Computed values

GeSe (germanium selenide), two-dimensional structure, +1% equibiaxial in-plane strain by DFT (PBEsol) => ionization potential (IP) 4.44 eV
trigonal Mo3 Se3 Te5 Ti1 (No. 156) by optB88-vdW => DOS within ~0.4 eV of EF 0.299 states/eV per atom
orthorhombic ordered ZnS0.25Se0.5Te0.25 (No. 25), -1% axial strain in the [100] direction by vdW-DF-cx => total energy per atom referenced to zero strain 0.554 meV per atom, uniaxial stress (tension positive) -0.703 GPa
In3Al2GaP3As3 (Cm), -3% uniaxial strain along [001] by PET-OMat-S (machine-learned potential) => total energy per atom referenced to zero strain 6.602 meV per atom, uniaxial stress (tension positive) -2.769 GPa